DFT results

We ran DD-r²SCAN + one-dimensional multiphonon theory with HSE06 coupling on the complex formed by a Ta substitutional on Hf and a N substitutional on O in monoclinic HfO2 (on the O site with 3 Hf neighbours at a mean 2.08 Å, net spin 1 μB at charge +3 and 0 μB at charge +2, in a metastable form at charge +2) (remark: one charge is never the lowest (negative U); the pair isn't bound at some charges; the host also self-traps holes; the repulsion is overstated; such values missed their lab check badly, and real capture can be far faster) and found that its direct multiphonon capture cross-section at 300 K (hole capture at charge +2) is 1.3e-21 cm².